Formula	Case	Method	Remark	Relative energy E<sub>rel</sub> (bulk P42/mnm rutile = 0) [meV per cation]	Bulk energy difference ΔE (parent crystal minus P42/mnm rutile) [meV per cation]
brookite TiO<sub>2</sub>(100) (Pbca, free-standing slab, 6 cation layers)	indexed on a 9.2 × 5.4 × 5.1 Å cell, in-plane lattice relaxed, with areas as cut, bare	PBEsol on r2SCAN+rVV10 geometries	not checked against measurements; these methods wrongly put other TiO2 phases below rutile	233.1	-41.9